AgZn4Ga5 [C2/m] was studied in DFT-r2SCAN, where its reflectance (450 nm) equals 82 %, its reflectance (550 nm) equals 83 %, its reflectance (633 nm) equals 82 % and its reflectance (650 nm) equals 81 %.